Simulation summary

| formula | case | theory | remark | result |
|---|---|---|---|---|
| the aqueous cleavage of the Si-Cl bond of Si(SiH3)3-Cl (a cluster model of silicon after a halogen's etch) by F⁻ | 2 further explicit waters, etchant at 1 mol/L, associative path | ωB97M-V/SMD//B3LYP-D4 | this method missed its lab check; rough, as its top isn't a saddle | ΔG‡ at 25 °C (maximum rise in G from the reactants or any prior minimum) 25.1 kJ mol⁻¹; lg(k/s⁻¹) per bond from Eyring theory at 25 °C and c(etchant) = 1 mol/L 8.4 |
| neutral Mo–O bond hydrolysis in MoO<sub>2</sub>(OH)–OMoO<sub>2</sub>OH (MoO<sub>3</sub> cluster model) in water | hydrolysis in pure H₂O, 4 explicit waters in addition to the reactants | ωB97M-V/SMD//B3LYP-D4 | this method missed its lab check; the metal has fewer neighbors than in many solids, so may react far more easily than its film; the metal may hold too few waters; ωB97M-V's barriers on metals are below measured ones; forms with a further bridge, which can be much lower, were left out | ΔG‡ at 25 °C (maximum rise in G from the reactants or any prior minimum) 29.7 kJ mol⁻¹; log10 k (Eyring, per bond, k in s⁻¹, 25 °C, pure water) 7.6 |